Calculated properties

Calculations on Ca2Zn3STe4 (R3m) with r2SCAN-L yield a cell volume per atom of 32 Å3/atom.
Calculations on BiInSe2 (R-3m, No. 166) with PET-OMAD-S (machine-learned potential) yield a cell volume per atom of 27 Å3/atom.